compound, symmetry, system, experiment, method, remark, result
2H-GaS, -, "iridium-on-sulfur substitution, site fraction 1/16", undoped GaS (P63/mmc): band gap 2.5 eV, HSE, -, theoretical widest band gap in the vicinity of the Fermi level 1.337 eV; theoretical HOMO-LUMO energy gap ΔE_HL 0.000 eV
Sc8C3O, R-3m, "W substituting for Sc (next to 3 C), 1 in 16", -, TM, doubtful: it includes the strain energy of another functional's geometry, ΔE_sub 0.7 eV
Sn2GeSiO8, "Imm2, #44", "neutral oxygen-site vacancy (site 1 of 4), 36-atom supercell, elemental reference states", -, r2SCAN+D3(BJ)-ATM, doubtful: it includes the strain energy of another functional's geometry, formation enthalpy 4.3 eV
Nb2BaO6, "C2/m, #12", "neutral copper at an interstitial site, 27-atom supercell, elemental reference states", -, r2SCAN+D3(BJ), doubtful: it includes the strain energy of another functional's geometry, formation enthalpy 2.5 eV
CaAgSb, Pnma, "(010) surface, 4.6 Å film", -, HSE12, -, ionisation energy 4.2 eV
MgScNi4, F-43m, "Mn substituting for Ni, 1 in 16", -, r²SCAN, -, length of lattice vector a 6.822 Å; mean distance between the dopant and its 6 nearest neighbours 2.405 Å; ΔV/V (per-atom volumes) 1.587 %
Al5Ni2RuTi2, "P4/mmm, #123", "(110) facet, d_slab = 8.2 Å", -, SOGGA, doubtful: it includes the strain energy of another functional's geometry, γ_surf 2.1 J/m²
AlIn6Sb7, "Imm2, #44", "neutral antimony-site vacancy (site 1 of 4), 28-atom supercell", -, mBEEF, -, theoretical HOMO-LUMO energy gap ΔE_HL 0.000 eV
PtTi, "Pnma, #62", "(001) facet, d_slab = 10.9 Å", -, GGA-PBEsol, -, average nearest-neighbor distance 2.577 Å; geometric slab thickness excluding atomic radii 9.232 Å; minimum nearest-neighbour distance 2.504 Å
delta-Ni3Nb, -, "(001) facet, d_slab = 13.5 Å", -, mTASK, "doubtful: the run may have ended in a false, metastable or unconverged electronic or spin state", density of states N(E) averaged over approximately E_F ± 0.2 eV 0.586 states/eV per atom
CdO, P63mc, "neutral Cd interstitial, 32-atom cell", -, r²SCAN, -, theoretical HOMO-LUMO energy gap ΔE_HL 0.000 eV
BiZnSrSb, "C2/m, #12", "neutral strontium-site vacancy, 32-atom supercell, elemental reference states", -, HSE, doubtful: it includes the strain energy of another functional's geometry, formation enthalpy 3.2 eV
Ta2BSe2, "R-3m, #166", -, -, HSE06+D3(BJ), doubtful: it includes the strain energy of another functional's geometry, formation enthalpy -0.9 eV/atom
Al4NiCo3, "P4/mmm, #123", "neutral nickel-site vacancy, 32-atom supercell, elemental reference states", -, r2SCAN+rVV10, doubtful, formation enthalpy 1.3 eV
SrPO3F, "P2_1/c, #14", "neutral strontium-site vacancy, 24-atom supercell, elemental reference states", -, GGA-PBEsol, -, formation enthalpy 11.1 eV
Cu2RbI3, "Pnma, #62", "(001) facet, d_slab = 16.6 Å", -, HSE, -, average nearest-neighbor distance 2.781 Å; geometric slab thickness excluding atomic radii 17.73 Å; minimum nearest-neighbour distance 2.511 Å